First-principles data

* MoReTe4 (P-6m2, #187): vdW-DF calculated band-gap energy 0.00 eV
* Zr2TiN3 (C2/m): GGA-PBE calculated band-gap energy 0.00 eV
* spinel CdIn2O4 (Fd-3m), +2.4% biaxial strain in the (001) plane, other dimensions held: revPBE calculated band-gap energy 0.79 eV
* BaAl2ZrO6 (R32, #155): PBE0@PBE calculated band-gap energy 5.68 eV
* GeO2 (I4_1/amd, #141): HSE03 calculated band-gap energy 4.35 eV; vs expt.: GeO2 (amorphous): optical gap = 5.63 eV
* TlMnF3 (Pm-3m), +2.25% uniaxial strain along [001], other dimensions held: LDA calculated band-gap energy 1.75 eV
* MgHgZnTe3 (Imm2): LDA calculated band-gap energy 0.68 eV
* perovskite BaSnO3: revTPSS calculated band-gap energy 0.85 eV; vs expt.: band gap = 3.0 eV (cubic perovskite, indirect, approximate)